ordered In₀.₅Ga₀.₅S (#8) by HSE06+D3 → calculated VBM–CBM gap 2.51 eV
AgAu₂ (100) surface (#63), slab thickness = 10.2 Å by PBEsol → work function 4.85 eV
ZrCoSi (Pnma), (001) surface, 10.6 Å film by SG4 → work function 3.32 eV
FeMn₂As (#216), neutral manganese vacancy (VMn) (next to 4 As and 4 Mn), 32-atom simulation cell, with respect to the elemental phases by PBEsol (remark: doubtful) → defect formation energy 0.05 eV
ordered HgS₀.₄Te₀.₆ (#119) by PBEsol → bulk modulus B_0 48 GPa
Ca2Pd2Cu (Immm) by r2SCAN → a-axis length 4.268 Å, b lattice parameter 5.610 Å, c lattice constant 8.577 Å, mass per unit volume 5.766 g/cm3, average distance from each atom to its closest neighbor 2.721 Å, shortest nearest-neighbor distance 2.566 Å
LiK₂Sb (#63), cobalt dopant on a lithium site (CoLi), site fraction 1/8 by r2SCAN → M_tot per cell 2 Bohr magnetons, largest local magnetic moment (spin contribution) 1.962 Bohr magnetons
CuYF₆ (#148), neutral interstitial oxygen (Oᵢ), 32-site supercell by r2SCAN → largest local magnetic moment (spin contribution) 1.268 Bohr magnetons